La6Ga11TaO28 (space group C2) | DFT-r2SCAN | me* 0.54 m_0
tetragonal ytterbium nickel phosphide (YbNi4P2) (space group P4_2/mnm) | DFT-r2SCAN | small-sphere absorption in water over the 400–700 nm range 24 μm²/μm³ | small-sphere absorption in water over the 700–1350 nm range 6.1 μm²/μm³
SnMoF6 (space group P-1) | r²SCAN+U | electron effective mass for density of states calculations 21 m_0 | CB effective density of states at 300 K 2.4e+21 cm^-3 | energy offset of the next same-spin conduction band 1.07 eV | hole mass 3.0 m_0 | hole density-of-states effective mass 3.1 m_0 | VB effective density of states at 300 K 1.3e+20 cm^-3
rhombohedral Ba-Rh-Au compound Ba8Rh3Au (space group R-3m) | r²SCAN+rVV10 | bulk modulus K 13 GPa
monoclinic strontium lanthanum titanium oxide (Sr4LaTi5O15) (space group C2/m) | r²SCAN+U | lanthanum 5d occupation number per atom 1.1 | centroid of the occupied La 5d PDOS (EF = 0) -5.76 eV | lanthanum 4f occupation number per atom 0.2 | centroid of the occupied La 4f PDOS (EF = 0) -4.60 eV | titanium 3d occupation number per atom 2.0 | centroid of the occupied Ti 3d PDOS (EF = 0) -6.03 eV
monoclinic rubidium cerium magnesium selenide (Rb3Ce2MgSe6) (space group C2/m) | DFT-HSE06 | calculated direct band gap 0.26 eV
orthorhombic potassium barium vanadium oxide (KBaVO4) (space group Pnma) | DFT-r2SCAN | oxygen 2p occupation number per atom 5.0 | barycentre of the filled part of the O 2p band referenced to the valence band edge Ev -1.50 eV
tetragonal Ca-Cu-Au-Al compound Ca2CuAu4Al3 (space group P-4m2) | DFT-r2SCAN | V/N 19.9 Å³/atom
Y4SbPTe2 (space group P2/m) | r²SCAN+rVV10 | Sb-site Vzz 1.06 ×10²¹ V/m² | Sb quadrupolar asymmetry parameter ηQ 0.60 | Sb quadrupolar coupling magnitude 13.9 MHz | max. NQR freq. (Sb) 3.93 MHz | P-site Vzz -0.50 ×10²¹ V/m² | P quadrupolar asymmetry parameter ηQ 0.48
tetragonal Zr2Co2Ir2ZnIn (space group P-4m2) | DFT-r2SCAN | average interband contribution to Im(ε) in the 800–2500 nm range 25
RbHg2InF8 (space group P-1) | r²SCAN+SOC | valence-band spin-splitting energy 0.00 meV | k-linear spin-splitting coefficient of the valence band 0.00 eV Å | CB spin splitting 0.00 meV | spin-splitting strength α in the conduction band 0.00 eV Å
orthorhombic zirconium titanium nitride (ZrTi3N4) (space group Cmmm) | DFT-r2SCAN | reflectivity for light of wavelength 450 nm 23 % | reflectivity for light of wavelength 550 nm 75 % | reflectivity for light of wavelength 633 nm 86 % | reflectivity for light of wavelength 650 nm 88 %
tetragonal Cr-Mn compound Cr3Mn (space group P4/mmm) | DFT-r2SCAN | bulk modulus K 61 GPa
orthorhombic Sc-Pt-Zn compound Sc2PtZn2 (space group Cmmm) | DFT-r2SCAN | imaginary part of the interband dielectric function at 3 eV 8.0 | imaginary part of the interband dielectric function at 5 eV 12
monoclinic SrAg(CO3)2 (space group C2/c) | DFT-r2SCAN | mean atoms-in-molecules (AIM) charge on Ag 1.02 e | mean atoms-in-molecules (AIM) charge on Sr 1.70 e | mean atoms-in-molecules (AIM) charge on C 2.38 e | mean atoms-in-molecules (AIM) charge on O -1.25 e
Mg2Pt3In2 (space group R-3m) | DFT-r2SCAN | small-sphere absorption in water over the 400–700 nm range 22 μm²/μm³ | small-sphere absorption in water over the 700–1350 nm range 3.5 μm²/μm³
Cs3AuI2 (space group Immm) | r²SCAN+rVV10 | electron effective mass for density of states calculations 1.3 m_0 | CB effective density of states at 300 K 3.8e+19 cm^-3 | splitting between the lowest and second-lowest conduction bands 0.32 eV | hole mass 2.7 m_0 | hole density-of-states effective mass 4.9 m_0 | VB effective density of states at 300 K 2.7e+20 cm^-3
La2MgNbO6 (space group R-3) | DFT-r2SCAN | bulk modulus K 160 GPa
rhombohedral cesium rubidium aluminum fluoride (CsRb2Al3F12) (space group R-3m) | DFT-r2SCAN | cesium 5p occupation number per atom 5.9 | barycentre of the filled part of the Cs 5p band referenced to the valence band edge Ev -3.84 eV | rubidium 4p occupation number per atom 6.0 | barycentre of the filled part of the Rb 4p band referenced to the valence band edge Ev -7.32 eV | aluminum 3p occupation number per atom 0.5 | barycentre of the filled part of the Al 3p band referenced to the valence band edge Ev -3.67 eV
trigonal palladium tin selenide (Pd2SnSe3) (space group P-3m1) | DFT-r2SCAN | formation energy per atom -0.38 eV/atom
orthorhombic vanadium rhodium silicide (V12RhSi3) (space group Pmmm) | DFT-r2SCAN | Rh-site Vzz -2.68 ×10²¹ V/m² | Rh quadrupolar asymmetry parameter ηQ 0.27
tetragonal Ag-Zn-Al compound Ag2Zn9Al (space group P4/mmm) | DFT-r2SCAN | small-sphere absorption in water over the 400–700 nm range 8.2 μm²/μm³ | small-sphere absorption in water over the 700–1350 nm range 0.90 μm²/μm³
orthorhombic strontium calcium cadmium fluoride (SrCa2CdF8) (space group Pmmm) | DFT-r2SCAN | cadmium 4d occupation number per atom 10 | barycentre of the filled part of the Cd 4d band referenced to the valence band edge Ev -4.51 eV | fluorine 2p occupation number per atom 5.8 | barycentre of the filled part of the F 2p band referenced to the valence band edge Ev -1.32 eV
monoclinic NiH4I2O10·6H2O (space group P2_1/c) | r²SCAN+rVV10 | onset of opposite-spin states below the top of the valence band 0.28 eV | opposite-spin conduction band edge above the CBM 0.00 eV